First-principles data

[DFT (PBEsol)] HfZr₄N₅ [R3̄m, #166]: formation energy = -1.93 eV per atom
[HSE06 hybrid DFT] CdGaAsS [R3m, #160]: formation energy = -0.60 eV per atom
[optB86b-vdW] 1T-titanium disulphide [P3̄m1, #164]: formation energy = -1.40 eV per atom; vs lab value: formation enthalpy -407.1 kJ/mol (hexagonal, 298 K)
[r2SCAN meta-GGA] Hg6Cd30O32(PO4) [Cm], no spin: formation energy = -1.07 eV per atom